Within CCSD(T)//ωB97X-D3(BJ), gaseous Ni(CO)2(N2) (name: dicarbonyl(dinitrogen)nickel) (remark: not checked against measurements; a large triples correction) is found to have a vertical IE of 8.38 eV and a first adiabatic ionization energy of 7.91 eV.
The reaction OH(surface) + 1/2 F2(g) → F(surface) + 1/2 O2(g) + 1/2 H2(g) on rearranged form of hydroxylated tetragonal SrTiO3(001), SrO-ended, with OH that bridge two Sr and lattice OH, after replacing 5.0 OH per nm² by F (1.21 nm² cell) was studied in rev-vdW-DF2//r²SCAN+rVV10 (remark: not checked against measurements), where its cumulative average reaction energy up to this coverage, starting from zero equals -0.92 eV.
An ordered alloy with Sb on 1 of 8 P sites in InP (space group F-43m) (neutral In8P7Sb cell of symmetry F-43m, in tension along [111], other stresses relaxed) was studied in r²SCAN, where its [1-10] lateral strain at a longitudinal tensile strain of 15% equals -2.0 %, its [1-10] lateral strain at a longitudinal tensile strain of 17.5% equals -1.9 % and its [1-10] lateral strain at a longitudinal tensile strain of 20% equals -1.5 %.
Within PBEsol ΔSCF on r²SCAN+rVV10 geometries, a surface Hf atom (bonded to 3 O and 4 F, and to Cl of the adsorbate; 2.0 Å below the adsorbate-free surface's top heavy atom) beside intact adsorbed ZrCl4 on fluorinated (-111) facet of m-HfO2 (θ_F = 18.3 nm⁻²) (adsorbed at a surface density of 0.76 × 10¹⁴ per cm²) (remark: its lab check passed, but had no case like this; the surface is metastable, as it has a lower form; partly dissociated, with a bond stretched by over 18%; less sure, as electrons probably drifted into a level that the hole pulls down; less sure for a transition metal in a compound) is found to have a ΔEB(Hf 4f7/2) relative to the substrate line of 0.93 eV.
Within r²SCAN ΔSCF, Sc_Ga–F_N in GaN (charge 0, atom: N with 3 Ga at 1.91 to 1.95 Å and 1 Sc at 2.09 Å, 2.1 Å from the defect) (remark: such values missed their lab check) is found to have a change in nitrogen 1s binding energy from its perfect-crystal value of -0.46 eV, a N 1s BE shift due to initial-state effects, relative to the perfect lattice of -0.46 eV and a final-state relaxation contribution to the N 1s BE shift from the perfect-lattice value of 0.00 eV.
Interstitial Fe in monoclinic ZrO2 (space group P21/c) (in the lowest form on its migration path) was studied in GGA-PBEsol (remark: a rival form or path lies close; not checked against measurements), where its relaxation volume ΔV_rel of the +3 charge state, Fermi energy at the valence band edge equals 5.1 Å³ and its relaxation volume in charge state +3 with the Fermi level at the conduction band minimum equals 7.9 Å³.
Within r²SCAN ΔSCF on r²SCAN+rVV10 geometries, an O atom (bonded to H and O; donating an H bond to O) of intact adsorbed H2O2 on clean anatase TiO2(101) surface (adsorbed at a surface density of 0.86 × 10¹⁴ per cm²) (remark: less sure, as electrons probably drifted into a level that the hole pulls down) is found to have a BE(O 1s) relative to E_vac of the surface prior to adsorption (single-line experimental calibration) of 539.02 eV, a ΔEB(O 1s) relative to the substrate line of 3.44 eV and a final-state contribution to the O 1s core-level shift relative to the substrate peak of 2.02 eV.
O_C–Be_C in cubic C (space group Fd-3m, #227) (charge -1, spin 1/2, about Cs symmetry, nucleus: C with 4 C at 1.53 to 1.55 Å, 2.33 Å from the atom with the most spin) was studied in PBEsol on HSE06 geometries, where its isotropic HFCC for ¹³C equals 33.9 MHz, its dipolar ¹³C hyperfine coupling constant T (A∥ = a_iso + 2T) equals 3.62 MHz and its Voronoi spin population of the atom equals 0.033 electrons.
a Si dangling bond (backed by three Si) with added SH near the interface of Al2O3 on Si(001) (0.9 Å into the Si from interface 1, the upper (001) face of Si against Al2O3) was studied in HISS (remark: one site in one model; the site was built around H, so may be tight; a lower structure may be missing; the passivant also bonds to other atoms; not checked against measurements), where its passivation reaction energy (negative if exothermic) exchanging atoms with orthorhombic S8 and H2 molecules (Fermi level at mid-gap of Si) equals -0.47 eV and its reaction energy for passivation by H2S with release of 1/2 H2 (EF at Si mid-gap, negative = exothermic) equals 0.03 eV.
the gas-phase ligand exchange Ta((CH3)3CN)(N(CH3)2)3 + AlH3 → TaH((CH3)3CN)(N(CH3)2)2 + AlH2(N(CH3)2) was studied in ωB97X-D3(BJ), where its ΔS_rxn at 298 K and 1 bar equals 37.3 J/(mol K).
Within r²SCAN with half a core hole, an O atom (neighbours Ga at 1.80 Å (which has 4 O), Zn at 1.94 Å (4 O), Zn at 1.99 Å (5 O); 3.3 Å from the defect) at an O vacancy (charge 0; the missing O was bonded to 2 In, 1 Ga and 1 Zn; nearest metals Ga at 1.5 Å, Zn at 1.8 Å, In at 2.0 Å, In at 2.5 Å and Zn at 3.3 Å) in a-InGaZnO4 (cooling rate 3 K/ps) (remark: such values missed their lab check; a learned potential made the glass) is found to have a defect-induced shift of the same atom's O K-edge onset of -0.27 eV and an O K-edge absorption centroid shift relative to the same atom without the defect of 0.24 eV.
monoclinic (P21/c) HfO2 with Y on 6.25% of the cation sites and Mo on 3.12% of the cation sites (stress-free, one quasi-random Hf29Y2MoO64 cell) was studied in r²SCAN+rVV10, where its effective number of nearest neighbors of Y equals 6.7, its mean bond distance of Y to its bonded neighbours equals 2.246 Å, its effective number of nearest neighbors of Hf equals 6.7, its mean bond distance of Hf to its bonded neighbours equals 2.126 Å, its effective number of nearest neighbors of Mo equals 5.8 and its mean bond distance of Mo to its bonded neighbours equals 1.951 Å.
Within r²SCAN on HSE06 geometries, v_Ge–Sb_Ge in Ge (at the measured lattice, charge 0, spin 1/2, about Cs symmetry, nucleus: Ge with 4 Ge at 2.45 to 2.46 Å, 4.09 Å from the atom with the most spin, mean of 2 alike) (remark: the isotropic part lacks core polarization) is found to have an a_iso(⁷³Ge) of -15.3 MHz and a b(⁷³Ge) (hyperfine tensor with A∥ = a + 2b) of -2.13 MHz.
Within r²SCAN+rVV10, the etch step (*As)2(*AsCl)InCl → the surface without it + InCl(g) (InCl leaving; once the site has reacted with 1 Cl2) on clean InAs(110) (periodic surface cell, 1.57 nm² in area) (remark: other bonds change too) is found to have a zero-point correction to the reaction energy to the separated products of -0.04 eV.
Within HSE, a Si dangling bond (backed by two O and one Si) with added CH3 near the interface of SiO2 on Si(110) (1.4 Å into the amorphous SiO2 from interface 1) (remark: one site in one model) is found to have a total spin magnetization in charge state 0 of 0.00 Bohr magnetons.
the reaction Pt(CH2CCH2)* → Pt* + CH2CCH2* on Pt(111) was studied in RPBE//rev-vdW-DF2 (remark: this method puts whole depositions too far uphill), where its reaction energy for separately adsorbed reactants and products equals 0.38 eV.
Within PBEsol on rescaled r²SCAN geometries, interstitial carbon diffusion in trigonal NV2 (space group P-31m, #162) (along the migration path, C displaces a host N atom and occupies its site) (remark: not checked against measurements; the lowest interstitial has a host atom off its site, which may take a high barrier to reach; in the undisturbed crystal it would dissolve less, bind to vacancies more strongly and perhaps move faster) is found to have an Em along [001] (no ZPE) of 2.79 eV and a migration energy Em along [001] including r2SCAN ZPE of 2.78 eV.
Within GGA-PBEsol, interstitial boron in a stack of amorphous Al2O3 sandwiched between Ru(0001) electrodes (at interface 1, 1.5 Å away from the last atomic plane of the electrode, 10.5×10¹³ cm⁻²) (remark: one site in one model; not checked against measurements) is found to have a formation energy at the electrode's Fermi level (against α-rhombohedral B) of -1.12 eV.
Within rev-vdW-DF2, a bilayer of boron phosphide on WSSe (S-W-Se from the bottom) in AbA Ab stacking (sites lettered from the bottom, anions in capitals, strained to a common lattice) (remark: not checked against measurements; sensitive to the choice of valence shells) is found to have a relative stacking energy (reference: AbA Bc) of 48.67 meV per unit cell and a vertical distance between the nearest atomic planes of adjacent layers of 3.706 Å.
Within GGA-PBEsol, the band of the Al-N stretch of NH2 bonded to Al (mixed with the motion of the slab's own bonds; 5 modes per cell) at the reacting site before the step N-H* + N-Hf(NH2)3* → (N)2Hf(NH2)2* + NH3 (earlier: HfCl4 binds at N-H and loses Cl as HCl, then NH3 replaces the grafted group's Cl with NH2, releasing HCl (three times)) on AlN(10-10) fully covered with Al–NH2 and N–H groups (one adsorbate per top-layer Al or N) (computational cell 0.9 nm² in area) (remark: not checked against measurements; another conformer than in r2SCAN+rVV10) is found to have a surface-normal component of the infrared intensity per cell of 46 km/mol.
Within r²SCAN, an added fluorine atom in amorphous Ta4N (single structural model, most stable position, neighboring tantalum atoms at 2.21, 2.23, 2.49 and 2.55 Å, no zero-point correction) (remark: not checked against measurements; a most stable site has a host atom moved to another place, and a lower one may have been missed; a learned potential made the glass) is found to have a solution energy per atom at the most stable site relative to F2 gas of -3.37 eV.
Within B3LYP-D4/C-PCM, the second saddle point on the aqueous H2O2 cleavage path of the Sc-O bond of ScCl2(H2O)-OSc(OH)2(H2O) (cluster model of Sc2O3) with the H2O2 O-O bond unbroken (3 further explicit waters, etchant at 1 mol/L, a path on which the metal first binds the new group; at this point: H transfer) is found to have a Sc–O_LG distance (LG: leaving group) of 2.072 Å and a magnitude of the unstable-mode frequency of 275 1/cm.
An In atom (bonded to 5 O; 3.66 Å from the defect) at an O vacancy with one H 2.9 Å away (charge -1; as H on metal; the missing O was bonded to 4 Zn; the metals nearest to the vacant site are Zn at 1.1 Å, Zn at 1.6 Å, Zn at 2.2 Å, Zn at 3.2 Å and Zn at 3.3 Å) in amorphous In-Ga-Zn oxide (In:Ga:Zn = 1:1:4) was studied in r²SCAN (remark: not checked against measurements; a learned potential made the glass; metals trap two of the electrons, and in HSE06 such forms are almost never as stable as charge +1; includes a lasting rearrangement of the glass; without the cell's charged background, about 0.2 eV higher per unit of positive charge; with the core hole its sign may differ), where its initial-state contribution to the In 1s binding energy shift from the average over In atoms in the defect-free film equals 0.10 eV and its initial-state In 1s core-level binding energy shift relative to the same atom in the defect-free structure equals 0.02 eV.
Within r²SCAN, Be dissolved in cubic CTi (space group Fm-3m, #225) (chemical potentials bounded by the elemental phases or spontaneous vacancy formation, competing compounds not considered) (remark: not checked against measurements) is found to have an activation energy for interstitial diffusion at equilibrium under Ti-rich conditions, referenced to the most stable site of 2.17 eV and an activation energy for interstitial diffusion at equilibrium under C-rich conditions, referenced to the most stable site of 2.07 eV.
Within DD-r²SCAN, Si_Al–Mg_Al in α-Al2O3 (space group R-3c, #167) (lowest-energy configuration for each charge state) (remark: not checked against measurements) is found to have a V_rel (q = 0) of 0.8 Å³, a rate of change of formation energy with (001) in-plane biaxial tensile strain at charge 0 of -19 meV/% and a dE_f/dε (uniaxial stress ∥ [100], tensile ε > 0, q = 0) of -7 meV/%.
Within r²SCAN on HSE06 geometries, Ru on Ge's site in rutile GeO2 (space group P42/mnm) (charge 0, spin 1, about D2h symmetry, nucleus: Ge with 6 O at 1.86 to 1.92 Å, 2.91 Å from the atom with the most spin, mean of 2 alike) (remark: the isotropic part lacks core polarization) is found to have an a_iso(⁷³Ge) of 4.70 MHz and a b(⁷³Ge) (hyperfine tensor with A∥ = a + 2b) of 0.09 MHz.
Within HSE, F on O's site next to Ga on Hf's site in HfZrO4 (space group Pc) (polar orthorhombic phase, Hf and Zr in alternate (001) planes, charge +1, spin 1/2, on the O site with 2 Hf and 1 Zr at a mean 2.11 Å, about C1 symmetry, nucleus: F with 1 Hf at 2.08 Å and 1 Zr at 2.21 Å, part of the defect, 2.66 Å from the atom with the most spin) (remark: a lower, rearranged state exists) is found to have a Voronoi spin population of the atom of 0.003 electrons and a PAW-sphere p spin population of the atom of 0.004 electrons.
An O atom (bonded to 1 Al at 1.75 Å and 2 Hf at 2.10 to 2.13 Å; at the interface) in a stack of interface model of orthorhombic HfO2(100) on a-Al2O3 was studied in r²SCAN ΔSCF on HSE06 geometries (remark: atoms' shifts narrowly missed their lab check; one small model of the interface), where its core-level O 1s binding-energy shift (relative to the mean line inside the atom's own layer) equals -0.86 eV.
the reaction Al(CH3CH(CH2)CH3)2(acac)* → Al(CH3CH(CH2)CH3)2* + acac* on Al-terminated NiAl(100) (acac: acetylacetonate) was studied in harmonic transition-state theory on rev-vdW-DF2 (remark: this method missed its lab check on barriers; only an estimate, as no saddle converged), where its lg(k_fwd/s⁻¹) at 200 °C equals 3.0, its lg(k_fwd/s⁻¹) at 300 °C equals 5.0, its lg(k_fwd/s⁻¹) at 400 °C equals 6.4, its log10 kb (s⁻¹ per site, unit coverages) at 300 °C equals 5.6 and its base-10 logarithm of the reactive sticking coefficient at 300 °C equals 0.0.
fluorine at the coincidence-lattice interface of copper (111) with the nitrogen-terminated (0001) face of WC-type TaN (substituting for Cu 1.4 Å from the interface plane, one solute atom per 0.66 nm², matched at 4:3 surface cells, rotated by 30°, TaN strained by -0.6% and -0.6%) was studied in r²SCAN (remark: not checked against measurements; an idealized interface, with no sites tried inside the TaN), where its ΔE_seg (bulk Cu substitutional reference, negative = exothermic segregation) equals -0.66 eV.
Mo segregant at the N-terminated Cu(111)/TiN(111) coincidence interface (substituting at the most open Cu lattice site, areal density one solute per 0.66 nm², 4:3 cell matching, rotation angle 30°, TiN in-plane strains of -2.4% and -2.4%) was studied in r²SCAN (remark: not checked against measurements; an idealized interface, with no sites tried inside the TiN; the two sides sheared, so it depends on the coverage), where its ΔE_seg (bulk Cu substitutional reference, negative = exothermic segregation) equals -0.03 eV.
Within LAK on r²SCAN geometries, an O atom (bonded to 1 In, 1 Ga and 1 Zn; 3.71 Å from the defect) at an O vacancy (charge +2; the missing O was bonded to 1 In and 2 Ga; nearest metals In at 1.9 Å, Ga at 2.5 Å, Ga at 2.6 Å, Ga at 3.0 Å and Ga at 3.3 Å) in amorphous InGaZnO_x (In/Ga/Zn molar ratio 2/3/1) (remark: such values missed their lab check; a learned potential made the glass) is found to have a C_Q (e²qQ/h) of ¹⁷O of 3.91 MHz.